Calculated properties

- aminated monoclinic HfO2(001), with 3.8 bridging NH2 and 3.8 bridging OH per nm², recoil ejection of Hf from the surface, kick along the outward normal to the Hf atom, which has 5 Hf-O and 1 Hf-N bonds to the surface and lies 2.15 Å below the highest atom, 1.06 nm² cell at 0 K: PBEsol on r2SCAN geometries (remark: not checked against measurements) frozen-geometry removal energy E_rem of neutral Hf 23.75 eV